## β-Si3N4(0001) with 6.0 NH2 and 6.0 NH per nm², reaction Ga-N-H* + AlCl3 → Ga-N-AlCl2* + HCl (next cycle's ligand exchange; following N-H* + GaMe3 → N-GaMe2* + CH4 and then N-GaMe2* + NH3 → N-GaMe(NH2)* + CH4 and then N-GaMe(NH2)* + NH3 → N-Ga(NH2)2* + CH4; the grafted Ga is bonded to one N and one NH2 of the surface), 1.50 nm² cell
HSE06-D3(BJ)//r2SCAN+rVV10 results
remark: r2SCAN+rVV10 missed its lab check on barriers; a higher saddle may lie on the way; other bonds change too
E(TS) − E(adsorbed reactants): 0.68 eV
transition-state energy relative to the separated reactants: -2.29 eV
reverse barrier from the adsorbed products: 0.41 eV
overall barrier Eb (biggest climb from any state to a downstream state, up to and including desorption): 2.17 eV

## otherwise clean c(4×4)α-reconstructed GaAs(001), reaction H2(g) + Cl* → H* + HCl(g) (exchange with a surface group; the molecule's H atom bonds to the surface group's Cl atom, and the rest of the molecule stays on the surface) at a surface Ga atom, an adjacent As H-terminated, middle dimer in its block, cell 1.28 nm²
r2SCAN+rVV10 results
remark: not checked against measurements
surface reaction barrier from the adsorbed reactant, E_act: 1.55 eV
transition-state energy relative to the separated reactants: 1.47 eV
reverse barrier from the adsorbed products: 0.58 eV
max(Ej − Ei) over all states i and later states j of the reaction path, including the desorbed state: 1.55 eV

## hydrogen-terminated Si(001)-2×1 surface with SB steps in the non-rebonded configuration, reaction Ge2H6(g) + H* → GeH3* + GeH4(g) (exchange with a surface group; the molecule's Ge atom gives one of its own H atoms to the leaving group, and takes the surface's) at a surface Si atom at a step's edge, lateral cell area of 4.73 nm²
RPBE//r2SCAN+rVV10 results
remark: not checked against measurements
activation energy (largest minimum-to-saddle rise): 1.63 eV
transition-state energy relative to the separated reactants: 1.86 eV
activation energy of the reverse step, largest rise from a minimum to a saddle: 1.37 eV

## Si2N2O (amorphous), reaction Si-O + H2S → Si-SH + H-O of one molecule with one Si-O bond, site selected as typical, Si–O distance 1.61 Å, first shell of 1 O and 3 N for the attacked Si and 2 Si for the leaving O, Si–O–Si = 163°
rev-vdW-DF2 on r2SCAN+rVV10 geometries results
remark: barely checked against measurements; a learned potential made the glass; other bonds change too; probably about 0.2 eV too low, to judge by coupled cluster on molecules; the highest of 2 saddles; includes the molecule's move from another atom, where it may react more easily; a higher saddle may lie on the way
ΔE‡ relative to the molecule's lowest minimum beside the bond: 2.56 eV

## amorphous Hf2Si2O5N2, reaction Si-N + H2 → Si-H + H-N of one molecule with one Si-N bond, at one 1.68 Å bond picked for a low transition state, with the attacked Si bonded to 2 O and 2 N, and the leaving N to 2 Si and 1 Hf at angles of 121° and 128° to the bond
r2SCAN on r2SCAN+rVV10 geometries results
remark: barely checked against measurements; a learned potential made the glass; other bonds change too; probably about 0.2 eV too low, to judge by coupled cluster on molecules; the search is unsure in glasses with a metal; includes the molecule's move from another atom, where it may react more easily; the attacked bond doesn't fully break
ΔE‡ relative to the molecule's lowest minimum beside the bond: 1.18 eV

## Si0.5Ge0.5(100)-(2×1), with one H on each dimer atom, reaction Si-H* + Sn(NMe2)4 → Si-Sn(NMe2)3* + HNMe2 (ligand exchange on a hydrogen-ended surface), 1.22 nm² cell
HSE06-D3(BJ)//r2SCAN+rVV10 results
remark: not checked against measurements; one random arrangement of the alloy; the saddle may be that of another motion
activation energy (largest minimum-to-saddle rise): 0.49 eV
transition-state energy relative to the separated reactants: -0.34 eV
activation energy of the reverse step, largest rise from a minimum to a saddle: 0.57 eV

## hydroxylated low-cristobalite SiO2(101) with 4.9 non-geminal silanols per nm², etch step (*O)3Si(OH) + HF(g) + H2O(g) → (*O)3SiF + H2O(g) + H2O(g) (HF replacing OH, with H2O as the proton's relay), A = 1.63 nm² per surface cell
ωB97M-V//r2SCAN+rVV10 results
remark: r2SCAN+rVV10 missed its lab check on barriers; a lower path may exist
forward activation barrier starting from the adsorbed reactant: 1.05 eV
transition-state energy relative to the separated reactants: -0.20 eV
reverse barrier from the adsorbed products: 1.18 eV
largest cumulative energy rise from any state to a later one on the reaction and desorption pathway: 1.16 eV

## Ge(111):H with one H per top Ge, etch step (*Ge)GeCl3 + Cl(g) → *Ge• + GeCl4(g) (Cl• breaking the last Ge-Ge back bond), A = 1.25 nm² per surface cell
RPBE//r2SCAN+rVV10 results
remark: r2SCAN+rVV10 missed its lab check on barriers; a barrierless path may exist; any barrier to the etchant's arrival is left out; its electronic state is in doubt; semilocal DFT tends to lower or remove radicals' barriers; the saddle covers only a later part of the step
ETS − EIS: -0.15 eV
largest cumulative energy rise from any state to a later one on the reaction and desorption pathway: 0.00 eV

## hydroxylated In2O3 (bixbyite) (111), 3.4 bridging OH/nm^2, reaction O-H* + InEt2(hmds) → O-InEt2* + SiMe3(NHSiMe3) (first ligand exchange; hmds = bis(trimethylsilyl)amido), lateral cell area of 1.78 nm²
rev-vdW-DF2//r2SCAN+rVV10 results
remark: r2SCAN+rVV10 missed its lab check on barriers
surface reaction barrier from the adsorbed reactant, E_act: 0.15 eV
transition-state energy relative to the separated reactants: -1.43 eV
reverse barrier from the adsorbed products: 0.19 eV

## anatase TiO2(101) without adsorbates, reaction H2O → OH* + H* (dissociative adsorption), lateral cell size 1.16 nm²
r2SCAN+rVV10 results
remark: this method missed its lab check on barriers
E(TS) − E(adsorbed reactants): 0.63 eV
transition-state energy relative to the separated reactants: -0.42 eV
activation barrier for the reverse reaction: 0.24 eV

## otherwise adsorbate-free InAs(110) surface, reaction PH3(g) + CH3* → PH2* + CH4(g) (exchange with a surface group; the molecule's H atom bonds to the surface group's C atom, and the rest of the molecule stays on the surface) at a surface In atom, adjacent As-H group, surface supercell of 1.57 nm²
rev-vdW-DF2//r2SCAN+rVV10 results
remark: not checked against measurements
surface reaction barrier from the adsorbed reactant, E_act: 1.02 eV
transition-state energy relative to the separated reactants: 0.41 eV
reverse barrier from the adsorbed products: 1.46 eV

## otherwise clean InP(001)-2×4 with mixed dimers, reaction C(CH3)3* → H* + CH2C(CH3)2(g) (β-hydride elimination; the group's β H atom goes to a surface P atom that is bonded to its site) at the two atoms of one dimer (In-C(CH3)3 and bare P), 2.77 nm² cell
rev-vdW-DF2//r2SCAN+rVV10 results
remark: not checked against measurements
activation energy: 1.17 eV
reverse barrier from the adsorbed products: 1.21 eV

## (100) facet of HfF4, ligand transfer F* + In(CH3)3 → CH3* + InF(CH3)2, which hands CH3 to a top Hf atom (originally bonded to 6 F), A = 1.52 nm² per surface cell
HSE06-D3(BJ)//r2SCAN+rVV10 results
remark: r2SCAN+rVV10 missed its lab check on barriers
forward activation barrier starting from the adsorbed reactant: 0.09 eV
transition-state energy relative to the separated reactants: -0.85 eV
reverse barrier from the adsorbed products: 0.09 eV

## adsorbate-free W(110), reaction CoCp2 → Co(C5H5)* + C5H5* (dissociative adsorption), lateral cell area of 1.13 nm²
RPBE//r2SCAN+rVV10 results
remark: r2SCAN+rVV10 missed its lab check on barriers; a higher saddle may lie on the way; the saddle covers only a later part of the step
activation barrier relative to an intermediate: 0.33 eV
transition-state energy relative to the separated reactants: -0.67 eV

## bare TiN(100), reaction TiCl3* → TiCl2* + Cl* (further dissociation; following TiCl4 → TiCl3* + Cl*; the grafted Ti is bonded to one N of the surface), 1.16 nm² cell
r2SCAN+rVV10 results
remark: not checked against measurements
activation energy: 1.06 eV
activation energy of the reverse reaction: 0.16 eV

## 3C-SiC(001)-2x1, H-covered except at the site, reaction SiH2Cl* + H* → SiH2* + HCl(g) (elimination from an adsorbed fragment; the group's Cl leaves with the other site's H, and its Si atom bonds to that site) at the two atoms of one dimer (Si-SiH2Cl and Si-H), lateral cell area of 1.52 nm²
RPBE//r2SCAN+rVV10 results
remark: not checked against measurements; a higher saddle may lie on the way; other bonds change too
activation energy: 2.62 eV
reverse barrier from the adsorbed products: 0.36 eV

## chlorinated m-HfO2(-111) with 9.2 Cl/nm², ligand transfer Cl* + Zn(CH3)2 → CH3* + ZnCl(CH3), which hands CH3 to a top Hf atom (originally bonded to 4 O and 3 Cl), A = 1.31 nm² per surface cell
RPBE//r2SCAN+rVV10 results
remark: r2SCAN+rVV10 missed its lab check on barriers; includes the strain of a crowded layer
forward activation barrier starting from the adsorbed reactant: 1.46 eV
transition-state energy relative to the separated reactants: 1.69 eV

## amorphous GeSe, reaction Ge-Ge + H2S → Ge-SH + H-Ge of one molecule with one Ge-Ge bond, at one 2.6 Å bond picked as typical, with the attacked Ge bonded to 3 Se and 1 Ge, and the leaving Ge to 2 Se and 1 Ge at angles of 94° and 103° to the bond
r2SCAN+rVV10 results
remark: barely checked against measurements; a learned potential made the glass; other bonds change too; probably about 0.2 eV too low, to judge by coupled cluster on molecules; includes the molecule's move from another atom, where it may react more easily; the attacked bond doesn't fully break
ΔE‡ relative to the molecule's lowest minimum beside the bond: 1.07 eV

## a-AlOF, ligand transfer F* + SiHCl(CH3)2 → H* + SiFCl(CH3)2, which hands H to a top Al atom (originally bonded to 4 F and 2 O), A = 1.39 nm² per surface cell
rev-vdW-DF2//r2SCAN+rVV10 results
remark: r2SCAN+rVV10 missed its lab check on barriers; a lower path may exist; one site of one small amorphous model; the barrier may be largely the molecule's release from another site; the starting site has a lower form
forward activation barrier starting from the adsorbed reactant: 1.74 eV
transition-state energy relative to the separated reactants: 0.99 eV
reverse barrier from the adsorbed products: 0.26 eV

## clean GaP(110), reaction Te (adatom) + P (top layer) → Te (top layer) + P (adatom) (an adatom's exchange into the top layer), 1.25 nm² cell
HSE06-D3(BJ)//r2SCAN+rVV10 results
remark: not checked against measurements
activation energy: 1.09 eV
activation energy of the reverse reaction: 0.54 eV

## bare Al(111), reaction Me* + H* → CH4 (ligand's removal by adsorbed hydrogen; following CH4 → Me* + H*), 1.10 nm² cell
rev-vdW-DF2//r2SCAN+rVV10 results
remark: not checked against measurements
activation energy: 0.99 eV
reverse barrier from the adsorbed products: 1.76 eV

## adsorbate-free, SrO-terminated (001) slab of tetragonal SrTiO3, etch step SF4(g) → F (on 2 Sr) + F (on 3 Sr and 1 Ti) + SF2 (on 2 O and 2 Sr), with the surface's Ti-O, Sr-O and Sr-O parted (SF4 breaking its S-F bond), A = 1.21 nm² per surface cell
rev-vdW-DF2//r2SCAN+rVV10 results
remark: not checked against measurements; the path starts from an adduct; the saddle covers only a later part of the step
ETS − EIS: 0.02 eV
transition-state energy relative to the separated reactants: -2.71 eV

## diamond(111) fully terminated by F, one per top-layer C atom, etch step (*C)3CF + F(g) → (*C)2CF2 + *C• (F• breaking the C-C back bond), A = 0.88 nm² per surface cell
HSE06-D3(BJ)//r2SCAN+rVV10 with a CCSD(T) cluster correction results
remark: this method missed its lab check on barriers; semilocal DFT tends to lower or remove radicals' barriers
forward activation barrier starting from the adsorbed reactant: 6.33 eV
transition-state energy relative to the separated reactants: 6.31 eV

## hydroxylated α-Al2O3(0001), with 15.3 bridging OH per nm², reaction O-H* + Sn(iPr)(NMe2)3 → O-Sn(iPr)(NMe2)2* + HNMe2 (first ligand exchange), 1.37 nm² cell
HSE06-D3(BJ)//r2SCAN+rVV10 results
remark: r2SCAN+rVV10 missed its lab check on barriers; the saddle may be that of another motion
E(TS) − E(adsorbed reactants): 0.77 eV
transition-state energy relative to the separated reactants: -0.65 eV
reverse barrier from the adsorbed products: 0.03 eV

## bare Ta(110), reaction F* + SiF3* → SiF4 (ligand's removal by a reducing agent's fragment; following SiF4 → SiF3* + F*; the grafted Si is bonded to three Ta of the surface), 1.23 nm² cell
RPBE//r2SCAN+rVV10 results
remark: not checked against measurements; its electronic state is in doubt
activation energy: 0.92 eV

## clean GaP(110), etch step *Ga + *PH2 + HCl(g) → *Ga-Cl + PH3(g) (HCl turning PH2 into PH3; once the site has reacted with 2 HCl), A = 1.25 nm² per surface cell
RPBE//r2SCAN+rVV10 results
remark: not checked against measurements; a lower path may exist; the saddle may be that of another motion
ETS − EIS: 0.84 eV
transition-state energy relative to the separated reactants: 0.82 eV
reverse barrier from the adsorbed products: 0.67 eV

## bare zinc-blende ZnS(110), etch step CHF3(g) → CHF2 (on 1 S) + F (on 1 Zn) (CHF3 breaking its C-F bond), 1.22 nm² cell
r2SCAN+rVV10 results
remark: not checked against measurements
forward activation barrier starting from the adsorbed reactant: 1.60 eV
transition-state energy relative to the separated reactants: 1.25 eV
activation energy of the reverse reaction: 0.90 eV
Ea,overall (largest rise from any state to a later one): 1.60 eV

## otherwise adsorbate-free GaN(10-10) surface, reaction C2H5* + H* → C2H6(g) (recombinative desorption) at two top atoms that face each other across a trough (Ga-C2H5 and N-H), lateral cell area of 1.32 nm²
RPBE//r2SCAN+rVV10 results
remark: r2SCAN+rVV10 missed its lab check on barriers
activation energy (largest minimum-to-saddle rise): 1.54 eV
reverse barrier from the adsorbed products: 0.87 eV

## hydroxylated rutile SnO2(110) with 4.7 terminal OH and 4.7 μ-OH per nm², reaction O-H* + O-SnMe(NMe2)2* → (O)2SnMe(NMe2)* + HNMe2 (later ligand exchange; following O-H* + SnMe(NMe2)3 → O-SnMe(NMe2)2* + HNMe2; the grafted Sn is bonded to one O and one OH of the surface), lateral cell area of 1.29 nm²
r2SCAN+rVV10 results
remark: this method missed its lab check on barriers; sensitive to the slab's thickness
activation energy: 0.35 eV

## α-AlF3(01-12) plus one AlF3 unit, ligand transfer F* + CCl4 → Cl* + CFCl3, which hands Cl to the added Al atom (originally bonded to 5 F), A = 1.92 nm² per surface cell
RPBE//r2SCAN+rVV10 results
remark: r2SCAN+rVV10 missed its lab check on barriers; a higher saddle may lie on the way; the barrier may be largely the molecule's release from another site; the products lie above the transition state
forward activation barrier starting from the adsorbed reactant: 0.74 eV
transition-state energy relative to the separated reactants: 1.18 eV

## amorphous Ta2O5 slab terminated with OH at an areal density of 4.7 nm⁻², etch step *Ta + *OH + HBr(g) → *Ta-Br + H2O(g) (HBr turning OH into H2O), initial Ta coordination: O at 1.86, O at 1.90, O at 1.93, O at 1.97, O at 2.16, O at 2.17 Å, lateral cell area 1.27 nm²
HSE06-D3(BJ)//r2SCAN+rVV10 results
remark: not checked against measurements; a barrierless path may exist; a higher saddle may lie on the way; one patch of a glass that a learned potential made; the saddle covers only a later part of the step; the surface is metastable, as it has a lower form
reaction barrier relative to the initial structure of the pathway: 0.43 eV
transition-state energy relative to the separated reactants: -0.47 eV

## amorphous ZnSnO3, reaction Sn-O + H2O → Sn-OH + H-O of one molecule with one Sn-O bond, at the bond with the lowest transition state found
PBE0-D3(BJ) on r2SCAN+rVV10 geometries results
remark: barely checked against measurements; a learned potential made the glass; probably about 0.2 eV too low, to judge by coupled cluster on molecules; the search is unsure in glasses with a metal; the molecule may have easier ways to react; the attacked bond doesn't fully break
ΔE‡ relative to the molecule's lowest minimum beside the bond: 0.77 eV